Q: What does binary-encounter-Bethe (BEB) theory on Hartree-Fock orbitals with an ωB97M-V threshold give for gaseous MoCl(CO)5 (name: pentacarbonylchloromolybdenum) (remark: not checked against measurements; Hartree-Fock's electronic state may differ from DFT's)?
A: The total electron-impact ionization cross section at 70 eV is 19.8 Å², the total electron-impact ionization cross section at 100 eV is 20.0 Å², the total electron-impact ionization cross section at 200 eV is 16.8 Å², the total electron-impact ionization cross section at 500 eV is 10.4 Å² and the total electron-impact ionization cross section at 1000 eV is 6.42 Å².

Task: estimate the r2SCAN+rVV10 result for one H2 molecule in hydrogenated amorphous silicon carbonitride (SiCN:H) with 21% H (modelled as Si46N32C26H28) (at one cell's bottleneck, in a ring of 9 Si, 4 C and 5 N atoms, centred 1.55 Å from the nearest atom of the undisturbed glass, closest contact H to H 1.71 Å) (remark: not checked against measurements; the glass is a bond-switching model; for the intact gas, which may also react with the glass).
Answer: barrier to permeation (highest point of the easiest path through the glass, relative to the free gas) 0.86 eV, barrier to diffusion (highest point of the easiest path through the glass, relative to the lowest site) 0.99 eV and zero-point correction to the barrier to permeation 0.14 eV

Task: estimate the transition-state theory on optB88-vdW//r2SCAN+rVV10 (no better than guessing on published processes) result for the initial uptake of bis(cyclopentadienyl)dihydridomolybdenum after the inhibitor bis(dimethylamino)dimethylsilane (100 Pa; a layer with a one-molecule gap in each cell wherever it stays) on bare (100) face of TiN vs. amorphous SiO2 with 4.1 OH per nm² (gas-phase precursor at a pressure of 10 Pa) (remark: r2SCAN+rVV10 missed its lab check on sticking probabilities; first steps on ideal surfaces, not a film's selectivity; one patch of a glass that a learned potential made; the slab has a lower form; this approach missed its lab check on selectivity; uptake on SiO2 is rough; uptake on TiN(100) may be too high).
Answer: log10 of the uptake rate on TiN(100) over that on SiO2 (150 °C) 23.5, log10 of the uptake rate on TiN(100) over that on SiO2 (250 °C) 19.8 and log10 of the uptake rate on TiN(100) over that on SiO2 (350 °C) 17.1

Q: What does HSE06//r2SCAN+rVV10 give for the removal of one surface atom as GaF3(g) on InGaZnO4 (amorphous, initially bare) after 2-for-1 substitution of F for O at 6.0 O sites per square nanometer (simulation cell with a 1.16 nm² cross-section parallel to the surface) (remark: not checked against measurements; an upper bound; one patch of a glass that a learned potential made)?
A: The removal energy (at the easiest site found, with any ligands taken from the surface) is 3.56 eV.

Task: estimate the rev-vdW-DF2 result for an ordered monolayer of the thiol C8H18S (R-SH → RS* + H*, R = octyl, H* on a surface anion) on bare (-111) surface of the monoclinic polymorph of HfO2 (2.29 molecules/nm², 1 per cell) (remark: this kind of calculation missed its lab check; such tilts were far too large).
Answer: tilt of the tails from the surface normal 70 degrees

Q: What does r2SCAN+rVV10 give for a single nitrogen atom adsorbed on the clean α-MoO3(010) surface (areal density of adsorbates: 0.77 nm⁻²) (remark: at best metastable, as a reacted form is lower in r2SCAN+rVV10; a bond of the surface opens)?
A: The shortest bond from adsorbate N to surface Mo is 1.98 Å and the shortest bond from adsorbate N to surface O is 1.26 Å.

Task: estimate the r2SCAN-D4//ωB97X-D3(BJ) result for the gas-phase reaction HfCl4 + HCOOH → Hf(HCOO)Cl3 + HCl (remark: the same calculation in ωB97M-V missed its lab check on activation energies).
Answer: activation enthalpy at 298 K (from separated reactants, singlet path) 3.4 kJ/mol

Task: estimate the DFT-r2SCAN result for a Zn atom (bonded to 5 O; to 4 O without the defect; 3.96 Å from the defect) at an O vacancy holding two H (charge 0; as two H on metals; the missing O was bonded to 2 Ga and 1 Zn; nearest metals Ga at 1.7 Å, Zn at 1.9 Å, Ga at 2.9 Å, Zn at 3.4 Å and Zn at 3.6 Å) in amorphous Ga-Zn oxide (Ga:Zn = 1:5) (remark: such values missed their lab check; a learned potential made the glass; includes a lasting rearrangement of the glass).
Answer: quadrupole coupling C_Q of ⁶⁷Zn 13.2 MHz and field-gradient asymmetry η 0.56

Q: What does HSE06 ΔSCF on r2SCAN+rVV10 geometries give for a C atom (in C12H29HfO4; bonded to 3 H and C; one of 8 alike) of reacted Hf(OiPr)4 (turned into C12H29HfO4 (with H from the slab, on O)) on OH-terminated α-cristobalite SiO2(101) bearing 4.9 single Si–OH groups per square nanometer (adsorbed at an areal density of 0.61/nm²) (remark: not checked against measurements; other products may be lower)?
A: The core-level C 1s binding-energy shift (relative to C bonded to 3 H and C in gaseous Hf(OiPr)4) is -0.31 eV.

Task: estimate the CCSD(T)//ωB97X-D3(BJ) result for the gas-phase electron-impact dissociative ionization BCl(NH3) + e⁻ → NH3⁺ + BCl + 2e⁻ (remark: not checked against measurements).
Answer: thermochemical threshold energy at 0 K 10.29 eV

Task: estimate the transition-state theory on optB88-vdW//r2SCAN+rVV10 result for MoCl5 adsorbed on a full inhibitor layer of butyltrihydroxysilane (bound by Si(nBu)(OH)3 → SiC4H11O3* + ½ H2; 5.6 per nm²) on TiN(100) (clean surface) (cell footprint 1.78 nm²) (remark: not checked against measurements; its electronic state is in doubt; the adsorbed precursor is ionized, so this holds only at about one per cell; with estimated vibrations).
Answer: Arrhenius activation energy of molecular desorption (400 °C) 0.80 eV, log10 of the rate constant of molecular desorption in s⁻¹ (250 °C) 9.1, log10 of the rate constant of molecular desorption in s⁻¹ (400 °C) 10.9 and log10 of the rate constant of molecular desorption in s⁻¹ (550 °C) 11.9

Q: What does LDA on r2SCAN+rVV10 geometries give for a shorted capacitor of polar (Pca21) Hf0.5Zr0.5O2 (001) between W(110) electrodes (8 cation planes thick, ordered alloy, bcc W strained to fit the film, abrupt single-domain model, polarization counted from cubic fluorite, with 1/2 O removed and 1/2 F added for each outermost cation at its top interface, polarized toward the top interface) (remark: not checked against measurements)?
A: The out-of-plane electric field in the film (negative if it opposes the polarization) is 0.4 MV/cm.

Task: estimate the DFT-HSE06 result for Br on As's site in zinc-blende GaAs in F-43m (remark: not converged with the cell's size; spin-orbit coupling matters here, and is left out).
Answer: transition level above valence band (+2/+1) 1.32 eV and transition level below conduction band (+2/+1) 0.04 eV

Task: estimate the r2SCAN+rVV10 result for Zn-W co-doped wurtzite AlN with 6.25% Zn and 2.08% W on the cation sites (fully relaxed, single Al44Zn3WN48 SQS).
Answer: static permittivity perpendicular to c (at fixed strain) 8.24 and static permittivity along c (at fixed strain) 10.09

Q: What does transition-state theory on ωB97M-V//r2SCAN+rVV10 give for the reaction SiH3Me → SiH2Me* + H* (opening one of the surface's Si-Ge bonds; SiH3Me = methylsilane) on hydrogen-passivated Si0.5Ge0.5(100)-(2×1) surface with a single H on every dimer atom (surface cell area 1.22 nm², p = 10 Pa) (remark: r2SCAN+rVV10 missed its lab check on sticking probabilities; one random arrangement of the alloy; with estimated vibrations)?
A: The Arrhenius activation energy of the reaction from the adsorbed state (250 °C) is 2.09 eV, the log10 of the rate constant of the reaction from the adsorbed state in s⁻¹ (250 °C) is -7.2, the log10 of the reverse rate constant in s⁻¹ (250 °C) is -7.8 and the log10 of the reaction probability per collision (250 °C) is -19.9.

Task: estimate the PBE0-D3(BJ) result for the gas-phase reaction Mo(CO)5(OH2) → Mo(CO)4(OH2) + CO (remark: this method missed its lab check).
Answer: bond dissociation enthalpy at 298 K 148.6 kJ/mol and reaction entropy at 298 K and 1 bar 140 J/(mol K)